Computed values

[a mean-field microkinetic model on r²SCAN+rVV10//rev-vdW-DF2 (worse than guessing on published processes)] AB-type thermal ALD of Rh on Rh(111) (A = Rh(CO)2(EtCp), B = HCHO), doses: 10 Pa for 2 s then 100 Pa for 10 s, with 5 s purges (remark: this model missed its lab check; the model has no sink for the precursor's carbon, so any that stays limits growth; the slab's lower magnetic state isn't used; self-limited growth, with solid C favoured): net growth per cycle (GPC) of Rh at 200 °C = 2.7 atoms/nm², net growth per cycle (GPC) of Rh at 400 °C = 0.16 atoms/nm²